Nb4CrN5 (space group I4/m)
functional: optPBE-vdW
magnetic moment per atom: 0.3 μ_B/atom

AlB2-type gadolinium diboride
functional: HSE06
magnetic moment per atom: 2.5 μ_B/atom

Co4Pt3Ni (space group Immm, no. 71), (0 1 0) face, 9.3 Å film
functional: HSE06
remark: doubtful: the cells may be in different spin or electronic states, so their differences needn't come from the stated change
magnetic moment per atom: 1.3 μ_B/atom

FePd2Au (space group P4/mmm, no. 123)
functional: vdW-DF-cx
magnetic moment per atom: 0.9 μ_B/atom

IrCo2Pt (space group R-3m, no. 166), (11-20) face, 7.9 Å film
functional: HSE06
magnetic moment per atom: 1.3 μ_B/atom

YFe4Sn6 (space group I-42m)
functional: HSE06
magnetic moment per atom: 0.9 μ_B/atom

CrSnO4 (space group I-4m2, no. 119), (1 0 0) face, 5.7 Å film
functional: BEEF-vdW
magnetic moment per atom: 0.3 μ_B/atom

MnFe3Co2 (space group Cmmm)
functional: SOGGA
magnetic moment per atom: 2.2 μ_B/atom

Mn2Co4Au2N (space group I4/mmm, no. 139)
functional: OFR2
magnetic moment per atom: 1.2 μ_B/atom

FeCo2Pt (space group P4mm)
functional: PBEsol
magnetic moment per atom: 1.6 μ_B/atom

MnFeAl (space group P4/nmm, no. 129)
functional: PBEsol
magnetic moment per atom: 0.6 μ_B/atom

NaRuPb2O6 (space group P21/c, no. 14), (0 0 1) face, 16.1 Å film
functional: HSE06
magnetic moment per atom: 0.1 μ_B/atom

Rb2VSe5 (space group C2, no. 5), (0 0 1) face, 14.8 Å film
functional: r²SCAN
remark: not the ground state
magnetic moment per atom: 0.0 μ_B/atom

FePdP (space group P4/nmm, no. 129), (1 0 0) face, 10.8 Å film
functional: r²SCAN
magnetic moment per atom: 0.7 μ_B/atom

MnFeSn4 (space group I422, no. 97), (1 0 0) face, 6.5 Å film
functional: HSE06
magnetic moment per atom: 0.9 μ_B/atom

FeNiSe4 (space group C2/m), sheet, 2 layers
functional: HSE06
magnetic moment per atom: 0.3 μ_B/atom